Calculated properties

Q: What does HSE06 give for FeCo₂PdN (space group #123)?
A: The calculated electronic band gap is 0.00 eV.